crystal  space group  case  method  density of states N(E) averaged over approximately E_F ± 0.4 eV [states/eV per atom]
Ni2AgIn3  Cmmm  Zn substituting for Ag, 1 in 6  r2SCAN+rVV10  0.425